Simulation summary

| Crystal | Space group | Theory | Electronic density of states near the Fermi level (within about 0.4 eV) [states/eV per atom] |
|---|---|---|---|
| ordered Zr0.25Ti0.75N | Pmmm | PBEsol | 0.397 |